{"formula": "Rb2SrNpS4", "sg": "P2/m", "xc": "r2SCAN+rVV10 shifted to the HSE06 gap", "calculated absorption onset relative to the band gap [eV]": 0.37, "direct absorption onset at α = 10 μm⁻¹ [eV]": 3.26, "direct optical absorption coefficient α at λ = 589 nm [per μm]": 0.00, "maximum theoretical PV efficiency for a 0.5-micrometer-thick absorber (direct absorption only) [%]": 6.8}